Simulation summary

CaYPd$_4$Mg$_2$ (P$\bar{6}$m2) by MACE-MPA-0 (machine-learned potential) -> mean atomic volume 20.3 Å³/atom
Mg$_2$SnPbS$_2$Se$_2$ (Cm), -1% uniaxial strain parallel to [001] by DFT (PBEsol) (remark: doubtful) -> total (electronic + ionic) dielectric constant 50.3
TiZr$_2$S$_2$Se$_4$ (C2/m), (010) biaxial strain, ε$_∥$ = +2.25%, ε$_⊥$ = 0 by HSE06+D3(BJ) -> calculated minimum direct band gap 0.970 eV
HfCo$_2$Ag (P4/mmm), using the HfCo$_2$Cu cell parameters by PET-OMat-S (machine-learned potential) -> lowest Γ-point phonon frequency excluding acoustic modes (imaginary reported as negative) 128.3 cm⁻¹
MgPd$_2$As (Fm$\bar{3}$m) by MS2 -> ΔE$_f$ -0.52 eV per atom
HfZrSi$_2$As$_2$ (P4mm) by LAK -> ΔE$_f$ -0.64 eV per atom
half-Heusler ErPtBi by r2SCAN meta-GGA -> mean atomic volume 24.8 Å³/atom
MnCu$_2$SnTe$_3$Se (Cm) by r2SCAN meta-GGA -> calculated bandgap energy 0.00 eV
CuPt (P4/mmm) by HSE06 hybrid DFT (remark: without LO-TO splitting) -> highest Γ-point phonon frequency 226 cm⁻¹
LaYBi (P4/nmm) by DFT (PBEsol) -> average DOS within approximately ±0.4 eV of the Fermi level 1.108 states/eV per atom
TaMo$_2$ (P4/mmm) by DFT (PBEsol) -> mean atomic volume 16.0 Å³/atom
W$_4$SeTe$_7$ (Cm), -1.6% uniaxial strain parallel to [001] by r2SCAN meta-GGA -> calculated bandgap energy 0.96 eV
MnFe5 (F-43m), at 5 GPa by HSE06 hybrid DFT -> maximum atom-resolved spin moment 3.966 μ_B
YAg$_4$Zn$_2$ (I4/mmm) by r2SCAN+rVV10 -> ΔE$_f$ -0.18 eV per atom
LaGaF$_6$ (R$\bar{3}$), using the LaRhF$_6$ cell parameters by r2SCAN0 -> calculated bandgap energy 10.24 eV
AlB$_3$N$_4$ (P$\bar{4}$3m), -1.5% strain along [110], no Poisson relaxation by GLLB-SC -> calculated minimum direct band gap 5.740 eV
BaLuIn$_2$ (P4/mmm) by r2SCAN meta-GGA -> ΔE$_f$ -0.53 eV per atom
Ag$_4$Sn (I4/m) by HSE06 hybrid DFT -> ΔE$_f$ -0.02 eV per atom
HfIn$_2$Al (I$\bar{4}$m2) by DFT-LDA -> average DOS within approximately ±0.2 eV of the Fermi level 0.322 states/eV per atom, average Fermi velocity 6.772 10⁵ m/s
MgCd$_2$Zn$_2$Te$_5$ (I$\bar{4}$m2) by r2SCAN+SOC -> hole eff. mass (directional harmonic avg.) 0.244 m₀
CaMgRb2I6 (Pm) by rVV10 (remark: doubtful) -> hole eff. mass (directional harmonic avg.) 1.199 m₀
pyrite-type cadmium peroxide, (110) biaxial strain, ε$_∥$ = -3.6%, ε$_⊥$ = 0 by r2SCAN meta-GGA -> total (electronic + ionic) dielectric constant 8.7
GaAlN$_2$ (P4/mmm), at p = 6 GPa by LMBJ -> calculated minimum direct band gap 4.050 eV
Sn$_2$SeS (I4$_1$/amd) by PET-OMat-S (machine-learned potential) -> mean atomic volume 26.4 Å³/atom